DFT results

1. low-density non-crystalline InGaZnO4 (mass density 5.53 g/cm³), O atom (bonded to 2 In and 1 Ga; 3.12 Å from the defect) at interstitial H (charge -1; as a hydroxyl; nearest metals Ga at 2.6 Å, Ga at 2.7 Å, Zn at 2.8 Å, In at 2.9 Å and In at 3.0 Å): r2SCAN (remark: such values missed their lab check; a learned potential made the glass; metals trap two of the electrons, and in HSE06 such forms are almost never as stable as charge +1; includes a lasting rearrangement of the glass) C_Q(¹⁷O) 3.69 MHz, asymmetry parameter η of the electric field gradient tensor 0.65